Task: estimate the LAK with a full core hole on r2SCAN geometries result for an O atom (neighbours Ga at 1.94 Å (which has 3 O), Zn at 2.01 Å (4 O), Ga at 2.03 Å (4 O), Ga at 2.05 Å (5 O); 2.3 Å from the defect) at an O vacancy (charge 0; the missing O was bonded to 3 Ga; nearest metals Ga at 1.5 Å, Ga at 1.6 Å, Ga at 2.1 Å, Ga at 3.6 Å and Ga at 3.7 Å) in amorphous Ga-Zn oxide (Ga:Zn = 5:1) (1 eV broadening, energy scale calibrated to ZnO's measured peak) (remark: such values missed their lab check; a learned potential made the glass).
Answer: O K-edge XANES peak energy (peak 5 of 5) 545.5 eV